Computed values

| Formula | Symmetry | Theory | Result |
|---|---|---|---|
| tetragonal Ce1 Co1 H1 P1 | P4/nmm | DFT (r2SCAN) | mean Bader charge on cerium atoms 1.63 e; mean Bader charge on cobalt atoms 0.04 e; mean Bader charge on phosphorus atoms -1.00 e; mean Bader charge on hydrogen atoms -0.66 e |
| rhombohedral C3 Er2 Fe17 | R-3m | DFT (r2SCAN) | mean Bader charge on erbium atoms 1.71 e; mean Bader charge on iron atoms 0.05 e; mean Bader charge on carbon atoms -1.43 e |
| orthorhombic La3 Sb2 Se1 | Fddd | r2SCAN+rVV10 | mean Bader charge on lanthanum atoms 1.59 e; mean Bader charge on antimony atoms -1.66 e; mean Bader charge on selenium atoms -1.44 e |
| Ba2MgAg3As4 | P-4m2 | DFT (r2SCAN) | mean Bader charge on barium atoms 1.34 e; mean Bader charge on magnesium atoms 1.58 e; mean Bader charge on silver atoms -0.10 e; mean Bader charge on arsenic atoms -0.99 e |
| FrNbSe3 | P63mc | r2SCAN+rVV10 | mean Bader charge on francium atoms 0.83 e; mean Bader charge on niobium atoms 1.72 e; mean Bader charge on selenium atoms -0.85 e |
| orthorhombic Ba1 Bi2 Hg1 K2 | Pmc2_1 | r2SCAN+rVV10 | mean Bader charge on potassium atoms 0.72 e; mean Bader charge on barium atoms 1.27 e; mean Bader charge on mercury atoms -0.38 e; mean Bader charge on bismuth atoms -1.17 e |
| C10H10FN2O2V | C2/c | r2SCAN+rVV10 | mean Bader charge on nitrogen atoms -1.36 e; mean Bader charge on hydrogen atoms 0.11 e; mean Bader charge on vanadium atoms 2.23 e; mean Bader charge on carbon atoms 0.19 e; mean Bader charge on oxygen atoms -0.89 e; mean Bader charge on fluorine atoms -0.72 e |
| MgIrGa | I212121 | DFT (r2SCAN) | mean Bader charge on magnesium atoms 1.61 e; mean Bader charge on iridium atoms -1.74 e; mean Bader charge on gallium atoms 0.12 e |
| monoclinic Eu1 Ge2 Na4 S6 | C2 | DFT (r2SCAN) | mean Bader charge on sodium atoms 0.87 e; mean Bader charge on europium atoms 1.53 e; mean Bader charge on germanium atoms 1.07 e; mean Bader charge on sulfur atoms -1.19 e |
| K3Ce2AcS6 | C2/m | r2SCAN+rVV10 | mean Bader charge on potassium atoms 0.81 e; mean Bader charge on cerium atoms 1.89 e; mean Bader charge on actinium atoms 2.05 e; mean Bader charge on sulfur atoms -1.38 e |
| SrAg3Al2 | Cmcm | DFT (r2SCAN) | mean Bader charge on strontium atoms 1.42 e; mean Bader charge on silver atoms -1.16 e; mean Bader charge on aluminum atoms 1.03 e |
| triclinic B1 Ce1 N2 | P-1 | DFT (r2SCAN) | mean Bader charge on cerium atoms 1.95 e; mean Bader charge on boron atoms 2.21 e; mean Bader charge on nitrogen atoms -2.08 e |
| Pt3AgB | R-3m | DFT (r2SCAN) | mean Bader charge on platinum atoms -0.27 e; mean Bader charge on silver atoms 0.28 e; mean Bader charge on boron atoms 0.52 e |
| cubic Ba2CmReO6 | Fm-3m | DFT (r2SCAN) | mean Bader charge on barium atoms 1.58 e; average Bader charge of Cm 2.03 e; mean Bader charge on rhenium atoms 2.57 e; mean Bader charge on oxygen atoms -1.29 e |
| monoclinic Ca1 O11 P4 | P2_1/c | DFT (r2SCAN) | mean Bader charge on calcium atoms 1.71 e; mean Bader charge on phosphorus atoms 3.87 e; mean Bader charge on oxygen atoms -1.56 e |
| rhombohedral Cr3 Fe2 Si2 | R3m | DFT (r2SCAN) | mean Bader charge on chromium atoms 0.36 e; mean Bader charge on iron atoms -0.36 e; mean Bader charge on silicon atoms -0.18 e |